MoCoSi in No. 189 by r2SCAN (remark: doubtful) -> room-temperature resistivity 114.1 μΩ cm
Sr2ZnAl in R3m by r2SCAN -> room-temperature resistivity 38.1 μΩ cm
AuAg$_{4}$In in No. 156 by PBEsol -> room-temperature resistivity 5.3 μΩ cm
Zr$_{4}$C$_{2}$SbS in No. 187 by PBEsol -> room-temperature resistivity 22.5 μΩ cm
CuHfSn in No. 186 by PBEsol -> room-temperature resistivity 32.6 μΩ cm
Cu$_{3}$Sb in No. 139, with the lattice vectors of Ni$_{3}$Sb by PBEsol -> room-temperature resistivity 6.3 μΩ cm
Ta$_{3}$Ru in No. 123 by r2SCAN -> room-temperature resistivity 8.1 μΩ cm
V$_{2}$Ta$_{3}$ in No. 166, with the lattice vectors of V$_{2}$Mo$_{3}$ by PBEsol -> room-temperature resistivity 20.7 μΩ cm
LaInAlSn in Pmmm by PBEsol -> room-temperature resistivity 15.6 μΩ cm
Ti$_{6}$CN$_{5}$ in No. 162 by PBEsol -> room-temperature resistivity 22.9 μΩ cm
rutile RuO$_{2}$ by PBEsol -> room-temperature resistivity 39.2 μΩ cm [measured: resistivity = 40 μΩ cm (298 K)]
Sr$_{2}$CaAu in No. 99 by r2SCAN -> room-temperature resistivity 17.4 μΩ cm
La$_{2}$CuZnAl$_{6}$ in No. 99 by PBEsol -> room-temperature resistivity 17.4 μΩ cm
Ti3Ta2NbC6 in P-3m1 by PBEsol -> room-temperature resistivity 16.1 μΩ cm
Sc$_{6}$Al$_{2}$BO in No. 225 by PBEsol -> room-temperature resistivity 26.6 μΩ cm
Mo$_{6}$Ge$_{2}$P in No. 189, with the lattice vectors of V$_{6}$Ge$_{2}$P by PBEsol -> room-temperature resistivity 63.5 μΩ cm